Computed values

Compound; Symmetry; System; Method; Remark; Result
PtGeSi; F-43m, no. 216; (111)-oriented surface; RPBE; -; "ΔE_H (RPBE) -0.19 eV; ΔE_CO* (RPBE) -0.16 eV; H adsorption energy minus CO adsorption energy (RPBE) -0.03 eV"
Na3PtAg2Sn3; Pnma, no. 62; (101)-oriented surface; RPBE; relaxed again to a volume 8% larger than its try's; "ΔE_H (RPBE) -0.16 eV; ΔE_CH3* (RPBE) 0.81 eV; H adsorption energy minus CH3 adsorption energy (RPBE) -0.97 eV"
Bi2CoIrSe2; P21, no. 4; (102)-oriented surface; RPBE; -; ΔE_H (RPBE) -0.49 eV
Ni6Ge3Sb; Amm2, no. 38; (011)-oriented surface; RPBE; -; "ΔE_H (RPBE) -0.44 eV; ΔE_S (RPBE) -1.01 eV; ΔE_H* − ΔE_S* (RPBE) 0.58 eV"
MoGeSb; P4/nmm, no. 129; (001)-oriented surface; RPBE; -; "ΔE_H (RPBE) -0.04 eV; ΔE_CH3* (RPBE) 1.03 eV; H adsorption energy minus CH3 adsorption energy (RPBE) -1.07 eV"
Ti2NbAu2; I4/mmm, no. 139; (001)-oriented surface, slab: large; RPBE; -; "ΔE_H (RPBE) 0.31 eV; ΔE_Cl (RPBE) -0.64 eV; ΔE_H* − ΔE_Cl* (RPBE) 0.95 eV"
LiNiCuSn; F-43m, no. 216; -; RPBE; relaxed again to a volume 8% larger than its try's; ΔE_H (RPBE) -0.39 eV
Rh4GaGeAs2; Pm, no. 6; (011)-oriented surface; RPBE; -; ΔE_H (RPBE) -0.14 eV
ScHfP2; P4/nmm; slab: large; RPBE; -; "ΔE_H (RPBE) 0.26 eV; ΔE_CO* (RPBE) -0.65 eV; H adsorption energy minus CO adsorption energy (RPBE) 0.92 eV"
Cs4Hg2Br3; P4/mmm, no. 123; (110)-oriented surface; RPBE; relaxed again to an a axis 10% longer than its try's; ΔE_H (RPBE) 0.45 eV
Rh5AgIn6; Pmmm, no. 47; (001)-oriented surface; RPBE; -; ΔE_H (RPBE) -0.22 eV
alpha-NbPt3; -; (001)-oriented surface; RPBE; -; ΔE_H (RPBE) -0.35 eV
K2PdAu2; Cmce, no. 64; (010)-oriented surface, slab: large; RPBE; relaxed again to a volume 12% larger than its try's; "ΔE_H (RPBE) 0.05 eV; ΔE_CO* (RPBE) -0.93 eV; H adsorption energy minus CO adsorption energy (RPBE) 0.98 eV"
A-type yttria; P-3m1, no. 164; (0001)-oriented surface; RPBE; -; ΔE_H (RPBE) 1.78 eV
Cu19As2; P-3, no. 147; (0001)-oriented surface; RPBE; -; "ΔE_H (RPBE) -0.13 eV; ΔE_CH3* (RPBE) 1.25 eV; H adsorption energy minus CH3 adsorption energy (RPBE) -1.38 eV"
V24Si24SbAs22Te; Cm, no. 8; (001)-oriented surface; RPBE; -; "ΔE_H (RPBE) 0.02 eV; ΔE_OH* (RPBE) 0.35 eV; H adsorption energy minus OH adsorption energy (RPBE) -0.33 eV"